Computed values

WC gives RbAgI₂ (#164) (under 4 GPa pressure) (remark: without LO-TO splitting) a highest zone-center phonon of 128 cm-1. SevenNet-0 (machine-learned potential) predicts that RuCu9Al2 (P-3m1) has an elastic constant C11 of 189.4 GPa, an elastic constant C12 of 111.3 GPa, an elastic constant C13 of 83.50 GPa, an elastic constant C33 of 194.8 GPa and an elastic constant C44 of 13.74 GPa. DFT-PBEsol gives Cd₂PbSnS₄ (#65) a volume of 22 Å³/atom. SevenNet-0 (machine-learned potential) gives BaSrZr₂O₆ (#65) an energy relative to the I-42m structure of 7.30 meV/atom. PBE+U predicts that Sr2Cu2CoO5 (C2) has a magnetic moment of 0.3 μB/atom. GFN1-xTB (tight binding) gives SnSi₁₁ (#8) a calculated band gap of 0.2 eV. HSE06@PBE predicts that In2Ga4P5As (Cm) has a calculated band gap of 1.3 eV. PBE+U gives Eu₅NiPb₃ (#193) a largest spin moment on one atom of 6.760 μB.